Simulation summary

InGaZnO4 (amorphous, low density, 5.24 g/cm³), In atom (with a share of the trapped electrons; neighbours O at 2.13, 2.15 and 2.17 Å; nearest metal Zn at 2.71 Å; 2.02 Å from the defect) at an O vacancy holding one H (charge -1; as H on metal; the missing O was bonded to 2 In, 1 Ga and 1 Zn; nearest metals Zn at 1.8 Å, Ga at 1.9 Å, In at 2.0 Å, In at 2.6 Å and In at 3.8 Å)
functional: HSE06 ΔSCF on r2SCAN geometries
remark: not checked against measurements; a learned potential made the glass; it may ionize in a larger cell; metals trap two of the electrons, and in HSE06 such forms are almost never as stable as charge +1; without the cell's charged background, about 0.2 eV higher per unit of positive charge
core-level In 3d binding-energy shift (relative to its element's mean in the defect-free film): -0.82 eV